With DFT-r2SCAN, we obtain for SnReS4 in Pmma, No. 51 an electronic density of states near the Fermi level (within about 0.4 eV) of 0.363 states/eV per atom.